First-principles data

Within r²SCAN, tetragonal BaIn2Zn2 (I4/mmm, #139) is found to have an electric field gradient V_zz at Ba of 4.13 ×10²¹ V/m², a barium electric field gradient (EFG) asymmetry parameter of 0.00, an absolute value of eQV_zz/h at the barium nucleus of 23.5 MHz, a highest zero-field quadrupole resonance frequency of the Ba nuclei of 11.8 MHz, an electric field gradient V_zz at Zn of -1.57 ×10²¹ V/m² and a zinc electric field gradient (EFG) asymmetry parameter of 0.00.
Within r²SCAN, orthorhombic In3Pt2Sc2Ti (Amm2, #38) is found to have an electric field gradient V_zz at Sc of 3.79 ×10²¹ V/m², a scandium electric field gradient (EFG) asymmetry parameter of 0.50, an absolute value of eQV_zz/h at the scandium nucleus of 20.1 MHz, a highest zero-field quadrupole resonance frequency of the Sc nuclei of 4.21 MHz, an electric field gradient V_zz at Ti of 3.08 ×10²¹ V/m² and a titanium electric field gradient (EFG) asymmetry parameter of 0.32.
monoclinic GeNa2S3 (P21/c, #14) was studied in r²SCAN, where its electric field gradient V_zz at Ge equals 7.64 ×10²¹ V/m², its germanium electric field gradient (EFG) asymmetry parameter equals 0.97, its absolute value of eQV_zz/h at the germanium nucleus equals 36.2 MHz and its highest zero-field quadrupole resonance frequency of the Ge nuclei equals 5.55 MHz.
Within r²SCAN, YMnFe4 (F-43m) is found to have an electric field gradient V_zz at Y of 0.00 ×10²¹ V/m², an electric field gradient V_zz at Mn of 0.00 ×10²¹ V/m², an electric field gradient V_zz at Fe of -6.88 ×10²¹ V/m² and an iron electric field gradient (EFG) asymmetry parameter of 0.00.
Within r2SCAN+rVV10, RbCuWS4 (P21/m) is found to have an electric field gradient V_zz at Rb of -0.89 ×10²¹ V/m², a rubidium electric field gradient (EFG) asymmetry parameter of 0.24, an absolute value of eQV_zz/h at the rubidium nucleus of 2.88 MHz, a highest zero-field quadrupole resonance frequency of the Rb nuclei of 1.45 MHz, an electric field gradient V_zz at Cu of -1.65 ×10²¹ V/m² and a copper electric field gradient (EFG) asymmetry parameter of 0.26.
triclinic Ga2NiTe4 (P1, #1) was studied in r2SCAN+rVV10, where its electric field gradient V_zz at Ni equals 5.81 ×10²¹ V/m², its nickel electric field gradient (EFG) asymmetry parameter equals 0.61, its absolute value of eQV_zz/h at the nickel nucleus equals 22.8 MHz and its highest zero-field quadrupole resonance frequency of the Ni nuclei equals 12.1 MHz.
Pa2GeSbH2 (P-3m1) was studied in r²SCAN, where its electric field gradient V_zz at Ge equals 0.36 ×10²¹ V/m², its germanium electric field gradient (EFG) asymmetry parameter equals 0.00, its absolute value of eQV_zz/h at the germanium nucleus equals 1.71 MHz, its highest zero-field quadrupole resonance frequency of the Ge nuclei equals 0.285 MHz, its electric field gradient V_zz at Sb equals 0.058 ×10²¹ V/m² and its antimony electric field gradient (EFG) asymmetry parameter equals 0.00.
Within r²SCAN, monoclinic InSr2Zn2 (C2/c, #15) is found to have an electric field gradient V_zz at Sr of 4.15 ×10²¹ V/m², a strontium electric field gradient (EFG) asymmetry parameter of 0.51, an absolute value of eQV_zz/h at the strontium nucleus of 30.6 MHz, a highest zero-field quadrupole resonance frequency of the Sr nuclei of 4.99 MHz, an electric field gradient V_zz at Zn of 2.40 ×10²¹ V/m² and a zinc electric field gradient (EFG) asymmetry parameter of 0.46.
rhombohedral SnTe2 (tin ditelluride) (R-3m, #166) was studied in r2SCAN+rVV10, where its electric field gradient V_zz at Sn equals 1.49 ×10²¹ V/m² and its tin electric field gradient (EFG) asymmetry parameter equals 0.00.
Sr2CuSi2O7 (P-421m) was studied in r²SCAN, where its electric field gradient V_zz at Sr equals -6.99 ×10²¹ V/m², its strontium electric field gradient (EFG) asymmetry parameter equals 0.02, its absolute value of eQV_zz/h at the strontium nucleus equals 51.5 MHz, its highest zero-field quadrupole resonance frequency of the Sr nuclei equals 8.59 MHz, its electric field gradient V_zz at Cu equals -19.4 ×10²¹ V/m² and its copper electric field gradient (EFG) asymmetry parameter equals 0.00.
K3Mn2Br5Cl2 (I4/mmm) was studied in r2SCAN+U+rVV10, where its electric field gradient V_zz at Mn equals -2.07 ×10²¹ V/m², its manganese electric field gradient (EFG) asymmetry parameter equals 0.00, its absolute value of eQV_zz/h at the manganese nucleus equals 16.5 MHz, its highest zero-field quadrupole resonance frequency of the Mn nuclei equals 4.94 MHz, its electric field gradient V_zz at Cl equals 6.12 ×10²¹ V/m² and its chlorine electric field gradient (EFG) asymmetry parameter equals 0.00.
rhombohedral GaLa2Rh3 (R-3m, #166) was studied in r²SCAN, where its electric field gradient V_zz at La equals 9.53 ×10²¹ V/m², its lanthanum electric field gradient (EFG) asymmetry parameter equals 0.00, its absolute value of eQV_zz/h at the lanthanum nucleus equals 47.5 MHz, its highest zero-field quadrupole resonance frequency of the La nuclei equals 10.2 MHz, its electric field gradient V_zz at Rh equals 13.8 ×10²¹ V/m² and its rhodium electric field gradient (EFG) asymmetry parameter equals 0.50.